Calculated properties

We ran r²SCAN+rVV10 on SrI₂ (strontium iodide) [R3̄m] and found that its density ρ is 4.135 g cm⁻³, its ⟨dNN⟩ is 3.289 Å, its cell parameter a is 4.772 Å, its unit-cell edge length c is 20.86 Å and its mean Sr-site bond distance (CN = 6) is 3.289 Å. When SrI2 (Pbca) is measured, the density is 4.55 g/cm³. When BaSrH₃Br [C2/m] is calculated with optB88-vdW, the theoretical VBM–CBM gap is 2.21 eV. We ran SevenNet-0 (machine-learned potential) on Ti₂V₂W₃ [R3̄m] and found that its compression modulus is 210 GPa. When RbTlIn2Cl4 [P2/m] (+2.4% biaxial strain in the (010) plane) is calculated with PET-OMAD-S (machine-learned potential), the volume is 32.7 Å^3/atom.